crystal  system  method  remark  result
amorphous In-Ga-O with In:Ga = 1:1  O atom (bonded to 2 In and 2 Ga; 3.54 Å from the defect) at an O vacancy (charge 0; the missing O was bonded to 3 In and 1 Ga; nearest metals Ga at 1.8 Å, In at 1.8 Å, In at 2.2 Å, In at 2.5 Å and Ga at 3.3 Å)  HSE06 on r2SCAN geometries  such values missed their lab check; a learned potential made the glass  ¹⁷O QCC (C_Q) 3.71 MHz
amorphous indium gallium zinc oxide with an atomic ratio of In:Ga:Zn = 1:3:6  O atom (bonded to 1 In, 1 Ga and 2 Zn at 1.90 to 2.19 Å), no defects, quench #1  r2SCAN with semicore states  such values missed their lab check; a learned potential made the glass  ¹⁷O QCC (C_Q) 1.58 MHz
amorphous indium gallium zinc oxide with an atomic ratio of In:Ga:Zn = 2:1:1  O atom (bonded to 3 In and 1 Zn; 3.74 Å from the defect) at interstitial H (charge -1; as a hydroxyl; nearest metals Ga at 2.3 Å, Ga at 2.4 Å, Zn at 2.6 Å, Zn at 2.6 Å and Zn at 2.6 Å)  HSE06 on r2SCAN geometries  such values missed their lab check; a learned potential made the glass; it may ionize in a larger cell; metals trap two of the electrons, and in HSE06 such forms are almost never as stable as charge +1  ¹⁷O QCC (C_Q) 2.95 MHz
amorphous indium gallium zinc oxide with an atomic ratio of In:Ga:Zn = 1:3:2  O atom (bonded to 2 Ga and 1 Zn; 2.96 Å from the defect) at interstitial H (charge +1; as a hydroxyl; nearest metals Ga at 2.5 Å, Ga at 2.6 Å, In at 2.9 Å, In at 3.3 Å and Zn at 3.5 Å)  HSE06 on r2SCAN geometries  such values missed their lab check; a learned potential made the glass; the sign means little, as η is near 1  ¹⁷O QCC (C_Q) 5.14 MHz
amorphous InGaZnO4  O atom (bonded to 3 In and 1 Zn; 2.76 Å from the defect) at an O vacancy (charge 0; the missing O was bonded to 1 In and 3 Zn; nearest metals In at 1.5 Å, Zn at 2.0 Å, Zn at 2.1 Å, Zn at 2.2 Å and Ga at 3.9 Å)  DFT (r2SCAN)  such values missed their lab check; a learned potential made the glass  ¹⁷O QCC (C_Q) 2.34 MHz; EFG tensor asymmetry 0.36
amorphous In-Ga-O with In:Ga = 1:5  O atom (bonded to 3 Ga; 2.56 Å from the defect) at an O vacancy holding two H (charge 0; as two H on metals; the missing O was bonded to 1 In and 3 Ga; nearest metals Ga at 2.1 Å, Ga at 2.1 Å, In at 2.3 Å, Ga at 2.8 Å and In at 3.5 Å)  DFT (r2SCAN)  such values missed their lab check; a learned potential made the glass  ¹⁷O QCC (C_Q) 6.24 MHz; EFG tensor asymmetry 0.57
amorphous indium gallium zinc oxide with an atomic ratio of In:Ga:Zn = 1:2:1  O atom (bonded to 2 In and 1 Ga; 3.71 Å from the defect) at an O vacancy (charge +2; the missing O was bonded to 1 In and 2 Ga; nearest metals In at 1.8 Å, Ga at 1.9 Å, Ga at 2.2 Å, Ga at 3.5 Å and Zn at 3.7 Å)  DFT (r2SCAN)  such values missed their lab check; a learned potential made the glass; includes a lasting rearrangement of the glass  ¹⁷O QCC (C_Q) 5.09 MHz; EFG tensor asymmetry 0.46
amorphous indium gallium zinc oxide with an atomic ratio of In:Ga:Zn = 4:2:3  O atom (bonded to 2 In and 1 Ga; 3.18 Å from the defect) at an O vacancy holding one H (charge -1; as H on metal; the missing O was bonded to 3 In and 1 Zn; nearest metals In at 1.9 Å, In at 2.2 Å, In at 2.2 Å, In at 2.4 Å and Zn at 2.9 Å)  DFT (r2SCAN)  such values missed their lab check; a learned potential made the glass; it may ionize in a larger cell; metals trap two of the electrons, and in HSE06 such forms are almost never as stable as charge +1  ¹⁷O QCC (C_Q) 4.00 MHz; EFG tensor asymmetry 0.73
amorphous Ga-Zn-O with Ga:Zn = 1:1  O atom (bonded to 2 Ga and 1 Zn at 1.86 to 1.96 Å), no defects, quench #2  LAK on r2SCAN geometries  such values missed their lab check; a learned potential made the glass  ¹⁷O QCC (C_Q) 4.59 MHz
amorphous Ga-Zn oxide (Ga:Zn = 1:2)  O atom (bonded to 4 Zn; 3.75 Å from the defect) at interstitial H (charge +1; as a hydroxyl; nearest metals Zn at 2.3 Å, Zn at 2.4 Å, Ga at 2.5 Å, Zn at 2.5 Å and Zn at 2.6 Å)  HSE06 on r2SCAN geometries  such values missed their lab check; a learned potential made the glass  ¹⁷O QCC (C_Q) 4.86 MHz
amorphous indium gallium zinc oxide with an atomic ratio of In:Ga:Zn = 2:1:2  O atom (bonded to 2 In and 1 Ga at 1.88 to 2.15 Å), no defects, quench #1  LAK on r2SCAN geometries  such values missed their lab check; a learned potential made the glass  ¹⁷O QCC (C_Q) 3.76 MHz
amorphous indium gallium zinc oxide with an atomic ratio of In:Ga:Zn = 3:1:2  O atom (bonded to 2 In and 2 Zn; 3.28 Å from the defect) at an O vacancy (charge +2; the missing O was bonded to 1 In, 1 Ga and 2 Zn; nearest metals Zn at 2.3 Å, In at 2.7 Å, Zn at 2.7 Å, Ga at 2.9 Å and Ga at 3.3 Å)  HSE06 on r2SCAN geometries  such values missed their lab check; a learned potential made the glass  ¹⁷O QCC (C_Q) -2.33 MHz
amorphous In-Zn-O with In:Zn = 1:3  O atom (bonded to 1 In and 2 Zn; 2.65 Å from the defect) at an O vacancy holding two H (charge 0; as two H on metals; the missing O was bonded to 1 In and 3 Zn; nearest metals Zn at 2.1 Å, Zn at 2.1 Å, Zn at 2.3 Å, In at 2.3 Å and Zn at 3.2 Å)  HSE06 on r2SCAN geometries  such values missed their lab check; a learned potential made the glass  ¹⁷O QCC (C_Q) 5.17 MHz
amorphous In-Ga-O with In:Ga = 3:1  O atom (neighbours In at 2.10 Å (which has 5 O), In at 2.16 Å (5 O), In at 2.22 Å (6 O); 3.62 Å from the defect) at an O vacancy holding one H (charge -1; as H on metal; the missing O was bonded to 3 In and 1 Ga; nearest metals In at 2.0 Å, Ga at 2.1 Å, In at 2.5 Å, In at 3.3 Å and In at 3.6 Å)  LAK on r2SCAN geometries  such values missed their lab check; a learned potential made the glass; it may ionize in a larger cell; metals trap two of the electrons, and in HSE06 such forms are almost never as stable as charge +1; includes a lasting rearrangement of the glass  ¹⁷O QCC (C_Q) 2.78 MHz; EFG tensor asymmetry 0.71
amorphous Ga2O3  O atom (bonded to 3 Ga; 3.49 Å from the defect) at an O vacancy (charge +2; the missing O was bonded to 3 Ga; nearest metals Ga at 1.7 Å, Ga at 2.0 Å, Ga at 2.0 Å, Ga at 3.0 Å and Ga at 3.5 Å)  HSE06 on r2SCAN geometries  such values missed their lab check; a learned potential made the glass; includes a lasting rearrangement of the glass  ¹⁷O QCC (C_Q) 5.98 MHz
amorphous In-Zn-O with In:Zn = 5:1  O atom (bonded to 3 In and 1 Zn; 3.76 Å from the defect) at an O vacancy (charge +2; the missing O was bonded to 2 In and 1 Zn; nearest metals In at 1.9 Å, Zn at 2.0 Å, In at 2.2 Å, In at 3.0 Å and In at 3.2 Å)  HSE06 on r2SCAN geometries  such values missed their lab check; a learned potential made the glass; the structure isn't a minimum in HSE06  ¹⁷O QCC (C_Q) 1.88 MHz